Si3GeSn2 in P3m1, As substituting for Sn (site 1 of 4), 1 in 12 / LDA / N(E) within ~0.4 eV of E$_F$ 0.190 states/eV per atom